Calculated properties

CaCuP (space group P63/mmc) was studied in r2SCAN meta-GGA, where its theoretical density equals 4.07 g/cm^3, its E_compound − E_competing phases equals -131 meV per atom, its cohesive energy equals 4.12 eV atom⁻¹ and its density of states at the Fermi level equals 0.04 per eV per atom. Within r2SCAN meta-GGA, monoclinic CaY2Te4 (space group P2/m, monoclinic) is found to have a theoretical density of 4.95 g/cm^3, an E_compound − E_competing phases of 11 meV per atom and a cohesive energy of 4.52 eV atom⁻¹. orthorhombic SrZnO2 (space group Pnma, orthorhombic) was studied in r²SCAN+rVV10, where its theoretical density equals 5.66 g/cm^3, its E_compound − E_competing phases equals -14 meV per atom and its cohesive energy equals 4.71 eV atom⁻¹. Within r2SCAN meta-GGA, SrFe4Sb12 (space group Im-3) is found to have a theoretical density of 7.50 g/cm^3, an E_compound − E_competing phases of 41 meV per atom, a cohesive energy of 3.10 eV atom⁻¹ and a density of states at the Fermi level of 0.28 per eV per atom. hexagonal SrAuAs (space group P6_3/mmc, hexagonal) was studied in r2SCAN meta-GGA, where its theoretical density equals 8.03 g/cm^3, its E_compound − E_competing phases equals -119 meV per atom, its cohesive energy equals 3.75 eV atom⁻¹ and its density of states at the Fermi level equals 0.03 per eV per atom. orthorhombic Ta3Al (space group Cmcm, orthorhombic) was studied in r2SCAN meta-GGA, where its theoretical density equals 13.64 g/cm^3, its E_compound − E_competing phases equals 38 meV per atom, its cohesive energy equals 7.06 eV atom⁻¹ and its density of states at the Fermi level equals 0.40 per eV per atom. Within optB86b-vdW, monoclinic Sm2(CN2)3 (space group C2/m, monoclinic) is found to have a theoretical density of 4.71 g/cm^3 and an E_compound − E_competing phases of -222 meV per atom. Within r2SCAN meta-GGA, tetragonal SrAg2O2 (space group I4_1/amd, tetragonal) is found to have a theoretical density of 6.68 g/cm^3, an E_compound − E_competing phases of 49 meV per atom and a cohesive energy of 3.92 eV atom⁻¹.